Computed values

AuFeV$_2$O$_7$ (C2, no. 5), under biaxial strain of +0.5% in the (001) plane / PET-OMat-S (machine-learned potential) / cell volume per atom 13.6 A^3/atom